MoVS$_3$Se in Pm / r2SCAN+rVV10 / Mo-site bond length averaged over the 6 nearest neighbours: 2.461 Å
VMoSe$_3$Te in Cm / r2SCAN+D3(BJ) / Mo-site bond length averaged over the 6 nearest neighbours: 2.610 Å
HfMoSnS6 in Cm / r2SCAN+D3(BJ) / Mo-site bond length averaged over the 6 nearest neighbours: 2.438 Å
ZrMoSnS$_6$ in Cm / r2SCAN+D3(BJ) / Mo-site bond length averaged over the 6 nearest neighbours: 2.439 Å
WMo$_2$VO$_8$ in P2/m / r2SCAN meta-GGA / Mo-site bond length averaged over the 6 nearest neighbours: 2.017 Å
MoPt$_4$Se$_{10}$ in C2/m / r2SCAN+rVV10 / Mo-site bond length averaged over the 6 nearest neighbours: 2.589 Å
MoTiSn$_2$Se$_8$ in C2/m / r2SCAN meta-GGA / Mo-site bond length averaged over the 6 nearest neighbours: 2.551 Å
SnMoSSe$_3$ in Pm / r2SCAN+rVV10 / Mo-site bond length averaged over the 6 nearest neighbours: 2.520 Å
Ti$_4$MoSe$_8$ in C2/m / GGA-PBEsol / Mo-site bond length averaged over the 6 nearest neighbours: 2.533 Å
monoclinic HfMoSe3Te in Pm / r2SCAN+rVV10 / Mo-site bond length averaged over the 6 nearest neighbours: 2.649 Å
MoTa2Se4 in C2/m / r2SCAN meta-GGA / Mo-site bond length averaged over the 6 nearest neighbours: 2.595 Å
AgMoP$_2$S$_6$ in P2/c / r2SCAN+rVV10 / Mo-site bond length averaged over the 6 nearest neighbours: 2.464 Å
MoV$_3$O$_8$ in P2/m / GGA-PBEsol / Mo-site bond length averaged over the 6 nearest neighbours: 1.977 Å
TiMoSn$_2$S$_8$ in P2/m / r2SCAN+D3(BJ) / Mo-site bond length averaged over the 6 nearest neighbours: 2.423 Å
MoSeTe in C2/m / rVV10 / Mo-site bond length averaged over the 6 nearest neighbours: 2.686 Å
Ba2PbMoO6 in C2/m / HSE06 hybrid DFT / Mo-site bond length averaged over the 6 nearest neighbours: 1.916 Å